Computed values

compound  space group  case  method  calculated max. energy gap near EF [eV]  calculated highest occupied to lowest unoccupied eigenvalue gap [eV]
trigonal GeSi2  P3m1  neutral Si_{Ge} (site 2 of 4), 36-atom cell  GGA-PBEsol  0.398  0.398